Within r²SCAN, intermetallic PdPtSn (P6₃/mmc) is found to have a volume of 17.0 Å^3/atom. Within r2SCAN+rVV10, Ta₂NbTe₄Se₂ (P3m1) is found to have a volume of 26.6 Å^3/atom. ScMgInGa (Pmmm) was studied in r²SCAN, where its volume equals 19.9 Å^3/atom. Within r²SCAN, the mercury gallium aluminum sulfide HgGaAlS₄ (I4̄) is found to have a volume of 22.9 Å^3/atom.